DFT results

C24H27N3O8SZn (space group P1) | r²SCAN with spin–orbit coupling | hole-band spin splitting: 1 meV | spin splitting of the conduction band: 0.00 meV
SrThP2S8 (space group P42/mbc) | r²SCAN with spin–orbit coupling | hole-band spin splitting: 0.00 meV | linear spin-splitting coefficient for holes: 0.00 eV Å | spin splitting of the conduction band: 0.00 meV | CB spin-splitting coefficient α: 0.00 eV Å
Ba4Te3S (space group Pmmm) | r²SCAN with spin–orbit coupling | hole-band spin splitting: 0.00 meV | linear spin-splitting coefficient for holes: 0.00 eV Å | spin splitting of the conduction band: 0.00 meV | CB spin-splitting coefficient α: 0.00 eV Å
CoGaTeO6 (space group P42nm) | r²SCAN with spin–orbit coupling | hole-band spin splitting: 0.00 meV | spin splitting of the conduction band: 0.00 meV
GaH2Cl3 (space group Cmcm) | r²SCAN with spin–orbit coupling | hole-band spin splitting: 0.00 meV | linear spin-splitting coefficient for holes: 0.00 eV Å | spin splitting of the conduction band: 0.00 meV | CB spin-splitting coefficient α: 0.00 eV Å
Ba2Cu2ThS5 (space group C2/m) | r²SCAN with spin–orbit coupling | hole-band spin splitting: 0.00 meV | linear spin-splitting coefficient for holes: 0.00 eV Å | spin splitting of the conduction band: 0.00 meV | CB spin-splitting coefficient α: 0.00 eV Å
RbK3ZnSb2 (space group P63/mmc) | r²SCAN with spin–orbit coupling | hole-band spin splitting: 0.00 meV | linear spin-splitting coefficient for holes: 0.00 eV Å | spin splitting of the conduction band: 0.00 meV | CB spin-splitting coefficient α: 0.00 eV Å
Sr3Th2HfP6 (space group C2/m) | r²SCAN with spin–orbit coupling | hole-band spin splitting: 0.00 meV | linear spin-splitting coefficient for holes: 0.00 eV Å | spin splitting of the conduction band: 0.00 meV | CB spin-splitting coefficient α: 0.00 eV Å
AsTeBr (space group P3m1) | r²SCAN with spin–orbit coupling | hole-band spin splitting: 200 meV | spin splitting of the conduction band: 52 meV | CB spin-splitting coefficient α: 1.1 eV Å
KF4 (space group P4/mbm) | r²SCAN with spin–orbit coupling | hole-band spin splitting: 0.00 meV | linear spin-splitting coefficient for holes: 0.00 eV Å | spin splitting of the conduction band: 0.00 meV | CB spin-splitting coefficient α: 0.00 eV Å
Li6NICl2 (space group C2/m) | r²SCAN with spin–orbit coupling | hole-band spin splitting: 0.00 meV | linear spin-splitting coefficient for holes: 0.00 eV Å | spin splitting of the conduction band: 0.00 meV | CB spin-splitting coefficient α: 0.00 eV Å
Y2H2TeSe (space group P-3m1) | r²SCAN with spin–orbit coupling | hole-band spin splitting: 0.00 meV | linear spin-splitting coefficient for holes: 0.00 eV Å | spin splitting of the conduction band: 0.00 meV | CB spin-splitting coefficient α: 0.00 eV Å
GeNb2O6 (space group R3m) | r²SCAN with spin–orbit coupling | hole-band spin splitting: 4 meV | spin splitting of the conduction band: 24 meV
CaPtTeO6 (space group P312) | r²SCAN with spin–orbit coupling | hole-band spin splitting: 52 meV | spin splitting of the conduction band: 92 meV
Ba2PaAs3 (space group C2/m) | r²SCAN with spin–orbit coupling | hole-band spin splitting: 0.00 meV | linear spin-splitting coefficient for holes: 0.00 eV Å | spin splitting of the conduction band: 0.00 meV | CB spin-splitting coefficient α: 0.00 eV Å
Na2TiO2S (space group C2/c) | r²SCAN with spin–orbit coupling | hole-band spin splitting: 0.00 meV | linear spin-splitting coefficient for holes: 0.00 eV Å | spin splitting of the conduction band: 0.00 meV | CB spin-splitting coefficient α: 0.00 eV Å
Sc(OH)2Cl (space group P21/m) | r²SCAN with spin–orbit coupling | hole-band spin splitting: 0.00 meV | linear spin-splitting coefficient for holes: 0.00 eV Å | spin splitting of the conduction band: 0.00 meV | CB spin-splitting coefficient α: 0.00 eV Å
C16H14N2O2S (space group P-1) | r²SCAN with spin–orbit coupling | hole-band spin splitting: 0.00 meV | linear spin-splitting coefficient for holes: 0.00 eV Å | spin splitting of the conduction band: 0.00 meV | CB spin-splitting coefficient α: 0.00 eV Å
LiCu3S2 (space group Ibam) | r²SCAN with spin–orbit coupling | hole-band spin splitting: 0.00 meV | linear spin-splitting coefficient for holes: 0.00 eV Å | spin splitting of the conduction band: 0.00 meV | CB spin-splitting coefficient α: 0.00 eV Å
C13H13FN2OS (space group P-1) | r²SCAN with spin–orbit coupling | hole-band spin splitting: 0.00 meV | linear spin-splitting coefficient for holes: 0.00 eV Å | spin splitting of the conduction band: 0.00 meV | CB spin-splitting coefficient α: 0.00 eV Å
K2Cu2TiS4 (space group P42/mcm) | r²SCAN with spin–orbit coupling | hole-band spin splitting: 0.00 meV | linear spin-splitting coefficient for holes: 0.00 eV Å | spin splitting of the conduction band: 0.00 meV | CB spin-splitting coefficient α: 0.00 eV Å
Tl2Y2Te3Se (space group P3m1) | r²SCAN with spin–orbit coupling | hole-band spin splitting: 0.00 meV | linear spin-splitting coefficient for holes: 0.07 eV Å | spin splitting of the conduction band: 84 meV
K2PtCl3F (space group Amm2) | r²SCAN with spin–orbit coupling | hole-band spin splitting: 19 meV | spin splitting of the conduction band: 0.00 meV | CB spin-splitting coefficient α: 0.06 eV Å
AlSeBr7 (space group Pc) | r²SCAN with spin–orbit coupling | hole-band spin splitting: 39 meV | linear spin-splitting coefficient for holes: 0.21 eV Å | spin splitting of the conduction band: 23 meV